In the lab, Mg2GeO4 (olivine, Pnma) shows a density of 4.04 g/cm³. Within r2SCAN meta-GGA, Mg2GeO4 [Fddd, no. 70] is found to have an energy above hull (E_hull) of 127 meV per atom, an E_coh per atom of 5.11 eV/atom and a density of 3.96 g/cc.
Within r2SCAN+rVV10, AlNSBr3 [P21/c] is found to have an electron mass 5° off the a-axis of 7.8 m₀, an electron effective mass at 5° from c* of 16 m₀ and a b-axis electron effective mass of 30 m₀.